DFT results

| Crystal | Space group | Case | Theory | Remark | Result |
|---|---|---|---|---|---|
| transition state for diffusion of N into the Si-terminated C54-TiSi2(111) surface | - | axes a < b < c, the most weakly bound atom of an adsorbed layer of 4.4 N atoms/nm² (3 per cell), with the others left on the surface, between its most stable site up to 2.15 Å deep and that 2.15 to 4.3 Å deep | rev-vdW-DF2 | the clean surface is partly reconstructed | largest N-induced displacement of a host atom (all N atoms in the cell combined) 0.66 angstrom; host-lattice strain energy per cell due to all N atoms 2.01 eV |
| amorphous-phase InGaZnO4 | - | O atom (bonded to 2 In and 1 Ga; 3.21 Å from the defect) at an O vacancy (charge 0; the missing O was bonded to 1 In, 1 Ga and 1 Zn; nearest metals Zn at 1.7 Å, Ga at 1.7 Å, In at 2.5 Å, Ga at 2.6 Å and In at 2.9 Å) | LAK on r²SCAN geometries | such values missed their lab check; a learned potential made the glass; includes a lasting rearrangement of the glass | ¹⁷O C_Q 5.20 MHz |
| a-GaZnO (Ga:Zn = 5:1) | - | Ga atom (bonded to 4 O; to 5 O without the defect; 3.45 Å from the defect) at an O vacancy holding one H (charge +1; as H on metal; the missing O was bonded to 2 Ga and 2 Zn; nearest metals Ga at 1.9 Å, Zn at 2.0 Å, Zn at 2.3 Å, Ga at 2.4 Å and Ga at 3.2 Å) | DFT-r2SCAN | such values missed their lab check; a learned potential made the glass | C_Q (e²qQ/h) of ⁷¹Ga 17.2 MHz; asymmetry parameter η of the electric field gradient tensor 0.83 |
| Rh adatom on a free-standing 1H-NbS2 monolayer containing a single top-layer S vacancy | - | - | rev-vdW-DF2 | the same calculation in r2SCAN+rVV10 missed its lab check | binding energy at the most stable site, relative to the free atom (positive = bound) 5.41 eV; transition-state energy for penetration relative to the free atom -3.77 eV; energy at the most stable site relative to bulk Rh 0.70 eV; ΔETS for passing through the sheet (ref. bulk Rh) 2.34 eV; lowest-energy-site energy with respect to an adatom on the pristine monolayer -0.51 eV; ΔETS for passing through the sheet (ref. adatom on pristine sheet) 1.13 eV |
| N_O-H complex near the amorphous Al2O3/bixbyite In2O3(001) interface | - | 7.2 Å away from interface 1, within the bixbyite In2O3 | HISS | one site in one model; shallow levels aren't counted; the passivant doesn't stay bonded at the defect | net charge of the most stable defect state at EF − EV = 0 in bixbyite In2O3 4 e; stable charge state with the Fermi level at the conduction band minimum of bixbyite In2O3 0.00 e |
| clean AlN(10-10) | - | reaction In (adatom) + Al (top layer) → In (top layer) + Al (adatom) (an adatom's exchange into the top layer), 1.23 nm² cell | RPBE//r²SCAN+rVV10 | not checked against measurements | ΔrE 2.25 eV |
| amorphous Ga-Zn oxide (Ga:Zn = 1:5) | - | O atom (bonded to 4 Zn at 1.91 to 1.97 Å), defect-free, quenched sample 1 | DFT-r2SCAN | such values missed their lab check; a learned potential made the glass | ¹⁷O C_Q 0.92 MHz; asymmetry parameter η of the electric field gradient tensor 0.43 |
| P63mc GaN containing 1.2×10²¹ cm⁻³ of Zn_Ga substitutional defects (2.78% of Ga sites) | - | neutral dopants in a periodic supercell, undoped r2SCAN lattice parameters | DFT-r2SCAN | not checked against measurements | spin–orbit coupling (SOC) contribution to the depth of EF below the valence band top for the pure host with rigid bands at the same hole density 0.002 eV |
| [Ni(C2H3O2)(H2O)5]+ in water | - | octahedral, triplet, ligand bound by 1 carboxyl O; ligand, in any protonation state: acetate | ωB97M-V/SMD//B3LYP-D4 with 12 explicit outer waters | - | net IAO charge on the outer-sphere waters 0.30 e |
| CoCp2 adsorbed on bare rutile SnO2(110) | - | coverage 0.78 per nm², intact | r²SCAN+rVV10 | a self-trapped state could be lower; the gap nearly closes, so it's sensitive to the cell and method | net charge of the adsorbed species by Bader partitioning 0.87 e; VL shift upon adsorption -3.21 eV; absolute value of the Hirshfeld magnetic moment on the adsorbate 0.00 μB |
| vitreous TiO2 | - | one H2O molecule, single-cell bottleneck in a ring containing 5 titanium and 5 oxygen atoms, center-to-nearest-atom distance 1.4 Å in the pristine glass, closest approach 1.41 Å between H and O | r²SCAN+rVV10 | not checked against measurements; a learned potential made the glass; bonds of the glass change; for the intact gas, which may also react with the glass | permeation barrier (highest point on the lowest-barrier path through the glass, relative to the free gas) 0.79 eV; diffusion activation energy ED (maximum along the most favourable pathway through the glass, measured from the most stable site) 1.58 eV; ΔZPE (permeation barrier) 0.09 eV |
| InN | P6_3mc | inversion boundary (IDB* model) with (10-10) boundary plane, 2% biaxial tensile strain in the plane, periodic repeat of 30 Å | DFT-r2SCAN | not checked against measurements | calculated band-gap shrinkage 0.096 eV; valence band edge shift with respect to the perfect crystal 0.097 eV; ΔEc relative to the perfect crystal (positive = higher in energy) 0.000 eV |
| tetragonal (P42/nmc) ZrO2 with Cr on 18.8% of the cation sites and compensating vacancies on 4.69% of the O sites | - | stress-free, one quasi-random Zr26Cr6O61 cell | r²SCAN+rVV10 | not checked against measurements; the tetragonal cell is distorted, and is tetragonal only on average | VRH bulk modulus 193 GPa; VRH shear modulus 84 GPa |
| gaseous BH2(OMe) | - | name: methoxyborane | ωB97X-D3(BJ) | - | Hirshfeld charge on B 0.19 e; Hirshfeld charge of each terminal hydrogen attached directly to the central boron -0.07 e; Hirshfeld fragment charge of CH3O -0.06 e |
| gaseous TaHCl2 | - | name: dichlorohydridotantalum | ωB97M-V without VV10//ωB97X-D3(BJ) | not checked against measurements | static electronic polarizability (αxx + αyy + αzz)/3 10.9 Å^3 |
| polar orthorhombic HfO2 with Ce substituting for 6.25% of the cations | - | (111)-oriented film at 0% epitaxial strain, biaxial, one Hf30Ce2O64 special quasirandom structure, uniform switching through the Pbcm phase, oxygen ions passing through the cation planes | r²SCAN+rVV10 | - | mean anion–cation relative displacement 0.710 angstrom; anion effective charge Z_eff averaged over its displacement -2.05 e |
| c-BN | - | substitutional P impurity at the N site, electrically neutral, 1x10^20 defects/cc | PBEsol (partly with r²SCAN force constants) + T-matrix and Boltzmann transport | the same calculation in r2SCAN missed its lab check | average inverse relaxation time for phonon-defect scattering at 3 THz (force-constant change ΔK only) 0.020 ns⁻¹; average inverse relaxation time for phonon-defect scattering at 4 THz (force-constant change ΔK only) 0.065 ns⁻¹; average inverse relaxation time for phonon-defect scattering at 6 THz (force-constant change ΔK only) 0.38 ns⁻¹; average inverse relaxation time for phonon-defect scattering at 8 THz (force-constant change ΔK only) 1.4 ns⁻¹; average inverse relaxation time for phonon-defect scattering at 12 THz (force-constant change ΔK only) 11 ns⁻¹; average inverse relaxation time for phonon-defect scattering at 16 THz (force-constant change ΔK only) 53 ns⁻¹ |
| gaseous RhFCl | - | name: chlorofluororhodium | binary-encounter-Bethe (BEB) theory on Hartree-Fock orbitals with an ωB97M-V threshold | not checked against measurements; Hartree-Fock's electronic state may differ from DFT's | total electron impact ionisation cross-section at 100 eV 8.50 Å²; total electron impact ionisation cross-section at 200 eV 7.16 Å²; total electron impact ionisation cross-section at 500 eV 4.44 Å²; total electron impact ionisation cross-section at 1000 eV 2.76 Å² |
| elementary step *OH → *H + *O on the Al-terminated (110) surface of Al3Ta | - | - | harmonic transition-state theory on r²SCAN+rVV10//rev-vdW-DF2 | the same calculation in rev-vdW-DF2 missed its lab check on barriers; a lower minimum than the products' lies just after the saddle | 300 °C reverse rate constant per site at unit coverages, log10(k/s⁻¹) 4.5 |
| HfZrO4 | Pc | Mg on Hf's site next to N on O's site, an ordered alloy, in its lowest form at each charge | DD-r²SCAN | the supercell may bias an open shell's anisotropy; not checked against measurements | ∂E^f/∂ε_biax, (001) plane, tensile ε > 0, q = +2, EF = VBM -47 meV/%; linear coefficient of E_f(ε) for uniaxial stress in the [100] direction, ε > 0 in tension, charge state +2, εF at the VBM -12 meV/% |
| MoF5(ads) → MoF4(ads) + F(ads) on the Mo(110) surface | - | - | rev-vdW-DF2 | this method puts whole depositions too far uphill | energy change of the surface reaction, each species adsorbed on its own -0.63 eV |
| SrTl2 | P6_3/mmc | crystal structure from r2SCAN | LAK + Boltzmann transport with a constant relaxation time | the same calculation in r2SCAN missed its lab check on Hall coefficients for a constant mean free path | low-field Hall coefficient R0 for H ∥ a at T = 295 K -31.1 ×10⁻¹⁰ m³/C; low-field ordinary Hall coefficient RH at 295 K for B ∥ c -23.3 ×10⁻¹⁰ m³/C; directional mean of the ordinary Hall coefficient for ωcτ ≪ 1 at 295 K (RH < 0 for electrons) -28.5 ×10⁻¹⁰ m³/C |
| gaseous SiF3(Me-amd) | - | name: (N,N'-dimethylacetamidinato)trifluorosilane | ωB97M-V//ωB97X-D3(BJ) | - | energy of the optimised cation relative to the vertically ionised molecule -0.33 eV |
| clean Si0.5Ge0.5(001)-2×1 | - | band of the Ge-H stretch of GeH3 bonded to Si (one mode per cell) at the reacting site after the step GeH4(g) → GeH3* + H* (at the two atoms of one dimer (bare Si and bare Si)), 2.5 nm² surface cell | r²SCAN+rVV10 | the product may have lower forms | harmonic vibrational wavenumber ν̃ 2133 cm^-1; anharmonic wavenumber estimated from a Morse potential 2055 cm^-1; harmonic frequency with H replaced by D 1520 cm^-1 |